## LiInMo2O8 (#15)
PBEsol results
calculated density: 5.35 g/cc
expt.: LiInMo2O8 (phase not stated): density 4.21 g/cm³ (single crystal)

## BaAc2ZnO5 (#140)
r2SCAN results
calculated density: 8.25 g/cc
decomposition energy (negative if stable): -4 meV atom⁻¹
cohesive energy E_c: 5.76 eV/atom

## CaFe2O4-type BaEr2O4
r2SCAN results
calculated density: 8.41 g/cc
decomposition energy (negative if stable): -17 meV atom⁻¹

## LaIrGaSn2 (#129)
BEEF-vdW results
calculated density: 8.71 g/cc
D(E_F): 0.43 per eV per atom

## BeSiAs2 (Pmc21)
r2SCAN results
calculated density: 4.10 g/cc
decomposition energy (negative if stable): 16 meV atom⁻¹
cohesive energy E_c: 3.83 eV/atom

## CdThF6 (P-6m2)
r2SCAN results
calculated density: 7.47 g/cc
decomposition energy (negative if stable): 99 meV atom⁻¹
cohesive energy E_c: 5.15 eV/atom

## TlCaI3 (#63)
r²SCAN+rVV10 results
calculated density: 5.33 g/cc
cohesive energy E_c: 3.19 eV/atom

## AgTi2TaS6 (#156)
r²SCAN+rVV10 results
calculated density: 5.04 g/cc
decomposition energy (negative if stable): 22 meV atom⁻¹
cohesive energy E_c: 5.24 eV/atom
D(E_F): 0.30 per eV per atom

## La2PdAg (#38)
PBEsol results
calculated density: 7.86 g/cc
D(E_F): 1.02 per eV per atom

## RbI4 (#14), NSP calculation
r²SCAN+rVV10 results
calculated density: 4.23 g/cc
cohesive energy E_c: 1.99 eV/atom

## Ni2NbAl (Fm-3m)
r2SCAN results
calculated density: 7.49 g/cc
cohesive energy E_c: 5.28 eV/atom
D(E_F): 0.54 per eV per atom

## CaUO4 (R-3m)
r2SCAN results
calculated density: 7.44 g/cc
decomposition energy (negative if stable): -127 meV atom⁻¹
cohesive energy E_c: 6.63 eV/atom
expt.: density 7.45 g/cm³

## AcNiSi2 (#63)
r2SCAN results
calculated density: 7.32 g/cc
decomposition energy (negative if stable): -2 meV atom⁻¹
cohesive energy E_c: 5.08 eV/atom
D(E_F): 0.44 per eV per atom

## NaPdGa (#129)
r²SCAN+rVV10 results
calculated density: 5.54 g/cc
cohesive energy E_c: 3.28 eV/atom
D(E_F): 0.18 per eV per atom

## Na4Mg3Sb2O10 (#2)
r2SCAN results
calculated density: 4.26 g/cc
decomposition energy (negative if stable): 10 meV atom⁻¹
cohesive energy E_c: 4.45 eV/atom

## BaOsO5 (#75), NSP calculation
r²SCAN+rVV10 results
calculated density: 6.36 g/cc
cohesive energy E_c: 5.26 eV/atom

## KNaLu2O4 (R-3m)
r2SCAN results
calculated density: 6.96 g/cc
decomposition energy (negative if stable): 3 meV atom⁻¹
cohesive energy E_c: 5.75 eV/atom

## Ca18CrS19 (P-1)
r2SCAN results
calculated density: 2.65 g/cc
decomposition energy (negative if stable): 22 meV atom⁻¹
cohesive energy E_c: 4.91 eV/atom

## CdP2H6Br2 (#12)
r²SCAN+rVV10 results
calculated density: 3.05 g/cc
cohesive energy E_c: 2.64 eV/atom

## ilmenite-type ZnGeO3 (R-3)
r2SCAN results
calculated density: 6.26 g/cc
decomposition energy (negative if stable): 16 meV atom⁻¹
cohesive energy E_c: 4.53 eV/atom

## MgRh6As4 (#187)
r2SCAN results
calculated density: 9.37 g/cc
decomposition energy (negative if stable): 24 meV atom⁻¹
cohesive energy E_c: 4.74 eV/atom
D(E_F): 0.44 per eV per atom

## Ni2ZrTe4 (P-3m1)
r²SCAN+rVV10 results
calculated density: 7.76 g/cc
cohesive energy E_c: 4.12 eV/atom
D(E_F): 0.54 per eV per atom

## Ru2CrGe (Fm-3m)
PBEsol results
calculated density: 10.40 g/cc
D(E_F): 0.04 per eV per atom

## Li2O (#225)
r2SCAN results
calculated density: 2.08 g/cc
cohesive energy E_c: 3.98 eV/atom
expt.: density 2 g/cm³ (293 K), cohesive energy 4.01 eV per atom (heats of formation)